{"compound": "PtBi2", "space_group": "I4/mmm", "method": "GGA-PBE", "bulk modulus [GPa]": 51}
{"compound": "ordered Ta0.5Nb0.5C", "space_group": "P-6m2", "method": "PET-OMAD-S (machine-learned potential)", "bulk modulus [GPa]": 240}
{"compound": "ordered Sn0.2Si0.6Ge0.2C", "space_group": "C2221", "method": "MACE-MPA-0 (machine-learned potential)", "bulk modulus [GPa]": 179}
{"compound": "Co4Al3Fe", "space_group": "Im-3m", "method": "PET-OMat-S (machine-learned potential)", "bulk modulus [GPa]": 176}
{"compound": "BiAgPCl", "space_group": "R3m", "method": "PET-MAD-S 1.6+D3(BJ) (machine-learned potential)", "bulk modulus [GPa]": 51}
{"compound": "VGaC2", "space_group": "P63mc", "method": "GGA-PBEsol", "bulk modulus [GPa]": 173}
{"compound": "ferroelectric LiNbO3", "space_group": "R3c", "method": "PW91", "bulk modulus [GPa]": 102, "experimental value": "bulk modulus = 112 GPa"}
{"compound": "InLiTe2", "space_group": "P3m1", "method": "PET-OMat-S+D3(BJ) (machine-learned potential)", "bulk modulus [GPa]": 26}
{"compound": "Al3P2As", "space_group": "Pmn21", "method": "PET-OMAD-S (machine-learned potential)", "bulk modulus [GPa]": 78}
{"compound": "PtCo2Fe3", "space_group": "P2/m", "method": "EAM (force field)", "bulk modulus [GPa]": 219}
{"compound": "MoSiC2", "space_group": "P3m1", "method": "SevenNet-0 (machine-learned potential)", "bulk modulus [GPa]": 194}
{"compound": "ordered BeZn1.5Cd0.5Te3", "space_group": "P1", "method": "GGA-PBEsol", "bulk modulus [GPa]": 51}
{"compound": "Co2VMnLi4P4", "space_group": "I-42m", "method": "SevenNet-l3i5 (machine-learned potential)", "bulk modulus [GPa]": 74}
{"compound": "AlGaSbBi", "space_group": "I212121", "method": "PET-OMat-S+D3(BJ) (machine-learned potential)", "bulk modulus [GPa]": 47}
{"compound": "GaAlAsSb", "space_group": "R3m", "method": "MACE-MPA-0 (machine-learned potential)", "bulk modulus [GPa]": 56}
{"compound": "CdPb3Se4", "space_group": "Pm-3m", "method": "optB88-vdW", "bulk modulus [GPa]": 47}
{"compound": "PdPt4", "space_group": "C2/m", "method": "PET-MAD-S 1.6 (machine-learned potential)", "bulk modulus [GPa]": 204}
{"compound": "NiPdGeSi", "space_group": "Pmn21", "method": "SevenNet-0 (machine-learned potential)", "remark": "doubtful: it relaxed to a cell whose proportions differ from the given one's by over 8%", "bulk modulus [GPa]": 140}
{"compound": "Te3Se5", "space_group": "Pm-3m", "method": "GGA-PBEsol", "bulk modulus [GPa]": 71}
{"compound": "ordered Al0.5In0.5P", "space_group": "P-4m2", "method": "r²SCAN", "bulk modulus [GPa]": 80}
{"compound": "AlN", "space_group": "F-43m", "method": "r²SCAN", "bulk modulus [GPa]": 210, "experimental value": "AlN (hexagonal, P63mc): bulk modulus = 207.9 GPa"}
{"compound": "ordered MgCl0.5Br1.5", "space_group": "P2/m", "method": "SevenNet-0+D3(BJ) (machine-learned potential)", "bulk modulus [GPa]": 17}
{"compound": "NbTiGe4", "space_group": "F222", "method": "PET-MAD-S 1.6 (machine-learned potential)", "bulk modulus [GPa]": 122}
{"compound": "Sn4Pb", "space_group": "I-4m2", "method": "GGA-PBEsol", "bulk modulus [GPa]": 38}
{"compound": "Ti2HfN2O", "space_group": "I4mm", "method": "GGA-PBEsol", "bulk modulus [GPa]": 264}
{"compound": "Cu3Co", "space_group": "Cmcm", "method": "MACE-MPA-0 (machine-learned potential)", "bulk modulus [GPa]": 137}
{"compound": "La4Zn8C4AsP3", "space_group": "I4mm", "method": "MACE-MPA-0 (machine-learned potential)", "bulk modulus [GPa]": 86}
{"compound": "ordered Hf0.125Zr0.125Ti0.75N", "space_group": "Amm2", "method": "GFN1-xTB (tight binding)", "bulk modulus [GPa]": 226}
{"compound": "MnFe2Ni3", "space_group": "P2/m", "method": "MEAM (force field)", "bulk modulus [GPa]": 172}
{"compound": "ordered Cd0.25Mg0.75S0.25Te0.75", "space_group": "Pmm2", "method": "GGA-PBE", "bulk modulus [GPa]": 38}
{"compound": "fcc Pt", "method": "CHGNet 0.3.0 (machine-learned potential)", "bulk modulus [GPa]": 237, "experimental value": "bulk modulus = 276 GPa (fcc, 298 K, annealed)"}
{"compound": "ordered AlP0.8As0.2", "space_group": "I-4", "method": "PET-OMAD-S+D3(BJ) (machine-learned potential)", "bulk modulus [GPa]": 84}